DFT results

- Sr2SnO4 in Cmce, Ir substituting for Sn, 1 in 4: DFT-PBEsol net spin magnetisation per cell 1 Bohr magnetons, largest local spin magnetic moment μ_spin 0.499 Bohr magnetons
- FeZr₃ in P4/mmm, Zn_Fe defect, 1 in every 8 substituted: DFT-HSE06 (remark: doubtful) net spin magnetisation per cell 6.295 Bohr magnetons
- Zn₂Cd₂SSe₃ in Amm2, neutral V_Cd defect, supercell size: 32 atoms: BEEF-vdW (remark: doubtful: the moment doesn't fit the electron count, so bands are partly filled on this k-mesh) net spin magnetisation per cell 0.739 Bohr magnetons, largest local spin magnetic moment μ_spin 0.152 Bohr magnetons
- VMgO₃ in Cmcm, Al_V defect, 1 in every 8 substituted: r²SCAN+rVV10 net spin magnetisation per cell 6 Bohr magnetons, largest local spin magnetic moment μ_spin 0.758 Bohr magnetons
- Zr₂BiNaO₆ in R3, Sn_Bi defect, 1 in every 4 substituted: DFT (LDA) net spin magnetisation per cell 0.998 Bohr magnetons, largest local spin magnetic moment μ_spin 0.348 Bohr magnetons
- calcium titanate-type Al₂MgO₄, Sb_Mg defect, 1 in every 10 substituted: MS1 net spin magnetisation per cell 0.999 Bohr magnetons, largest local spin magnetic moment μ_spin 0.375 Bohr magnetons
- CrSnO2 in P63/mmc, Sb substituting for Sn, 1 in 8: HSE12s net spin magnetisation per cell 23.7 Bohr magnetons, largest local spin magnetic moment μ_spin 2.694 Bohr magnetons
- VSe in Cmcm, Nb_V defect, 1 in every 16 substituted: DFT-PBEsol (remark: doubtful) net spin magnetisation per cell 0.148 Bohr magnetons, largest local spin magnetic moment μ_spin 2.028 Bohr magnetons